1. C2SiTi [P6_3mc]: DFT-PBEsol volume 11.6 Å³ per atom
2. indium aluminum oxide (InAlO3) [R32], -1.2% biaxial strain in the (10-10) plane: DFT-PBE (remark: doubtful) hole mass (harmonic mean over directions) 1.683 m_e
3. Cd5S3Se3Zn [P3m1]: PBE+rVV10L (remark: doubtful: it includes the strain energy of another functional's geometry) formation energy -0.61 eV per atom
4. bismuth antimonide (Bi3Sb) [Pm], +2.25% uniaxial strain along [001]: PBE+D3 volume 35.1 Å³ per atom
5. Sn2SSe [R-3m], -1% biaxial strain in the (11-20) plane: DFT-PBEsol lattice constant c 20.04 Å, density 5.856 g/cm³, mean distance to the nearest neighbour 2.873 Å, shortest distance from S to its first shell of neighbours 2.851 Å, longest distance from S to its first shell of neighbours 2.882 Å, strain normal to the (11-20) plane 0.860 %
6. cobalt nickel silicide (CoNi2Si6) [P-3m1], -1.5% biaxial strain in the (0001) plane: revPBE (remark: doubtful) energy relative to the unstrained cell 6.070 meV/atom
7. tin tungsten oxide (SnWO5) [Cm]: DFT-PBEsol volume 12.7 Å³ per atom
8. Li4CaCdSi2 [R-3m]: DFT-PBE volume 17.3 Å³ per atom
9. sodium chromium vanadium oxide (Na2CrV2O8) [Pba2]: PBE+U formation energy -2.23 eV per atom
10. Sr2HfTiO6 [I4/m], +1.2% biaxial strain in the (001) plane: DFT-PBEsol (remark: doubtful) electron effective mass 0.73 electron masses
11. ordered Zr0.5Ti0.5O2 [I-4m2], +2% biaxial strain in the (001) plane, other dimensions held: DFT (LDA) electron effective mass 0.72 electron masses
12. lanthanum zinc molybdenum oxide (La2ZnMoO6) [R-3]: MACE-MPA-0 (machine-learned potential) volume 13.1 Å³ per atom
13. magnesium cobalt oxide (MgCoO2) [Cm]: DFT-PBE volume 11.9 Å³ per atom
14. breithauptite (nickel antimonide), -1% uniaxial strain along [0001]: MACE-MPA-0 (machine-learned potential) (remark: without LO-TO splitting) highest zone-center phonon 256 cm⁻¹
15. C15 Co2Ti: DFT-PBEsol lattice constant a 6.544 Å, density 7.856 g/cm³, mean distance to the nearest neighbour 2.447 Å; vs measured: a = 6.704 Å (MgCu2 type (C15), Ti-rich side, X-ray diffraction)
16. cubic diamond (carbon), +1% biaxial strain in the (001) plane, other dimensions held: DFT-PBE static dielectric constant 5.9; vs measured: unstrained C (diamond, Fd-3m): static permittivity 5.58
17. Br2CdI2Zn [Pmm2]: PBE+D3(BJ)+SOC volume 33.9 Å³ per atom
18. 2H-tungsten diselenide: vdW-DF-C09 electron effective mass 0.48 electron masses
19. ordered CdS0.5Se0.5 [Amm2]: rVV10 density 5.749 g/cm³, mean distance to the nearest neighbour 2.718 Å, lattice constant a 3.942 Å, lattice constant b 3.876 Å, lattice constant c 12.70 Å, mean distance from the Cd site to its 5 nearest neighbours 2.780 Å
20. barium calcium hafnium oxide (Ba2CaHf3O9) [Cmmm]: DFT (LDA) (remark: doubtful) hole mass (harmonic mean over directions) 1.196 m_e
21. indium scandium aluminum nitride (InSc2AlN4) [P-4m2], +0.75% biaxial strain in the (001) plane: AM05 electron effective mass 0.30 electron masses
22. CoAgP4 [P21/c], on the lattice of CoAgAs4: vdW-DF-cx density of states within about 0.4 eV of the Fermi level 0.509 states/eV per atom
23. willemite-II silicon nitride: RPBE (remark: doubtful) electron effective mass 0.83 electron masses; vs measured: Si3N4 (amorphous): electron mass 0.5 m_e (film, approximate value)
24. MnNi2SnS6 [Cm], +1.5% biaxial strain in the (001) plane: rev-vdW-DF2 longest distance from S to its first shell of neighbours 2.591 Å, strain normal to the (001) plane -1.103 %
25. C4Ge2Si5Sn [Cm], +1.5% biaxial strain in the (010) plane: DFT (r2SCAN) volume 14.7 Å³ per atom
26. CaMgMn2Bi4 intermetallic [Pmm2]: DFT-PBEsol (remark: doubtful) density of states within about 0.2 eV of the Fermi level 0.471 states/eV per atom
27. gallium(II) sulfide, two-dimensional (2D) nanosheet, +2.4% biaxial strain in its plane: r2SCAN+SOC electron affinity 3.99 eV
28. As5B4Ga [Imm2], at 0.5 GPa: MS2 calculated band gap 0.65 eV
29. MgGe3Zn2O6 [P3m1]: rVV10 (remark: doubtful) electron effective mass 0.79 electron masses
30. Mg2SSe [Pmn21]: DFT-PBE volume 24.9 Å³ per atom
31. AsBaBiMn [I-4m2], on the lattice of BaMnSbBi: DFT-PBE (remark: doubtful: the gap is so narrow that the bands may be crossed or inverted) calculated band gap 0.04 eV
32. titanium vanadium nitride (Ti3V2N5) [R-3m], at 15 GPa: AM05 (remark: doubtful) density of states within about 0.2 eV of the Fermi level 0.479 states/eV per atom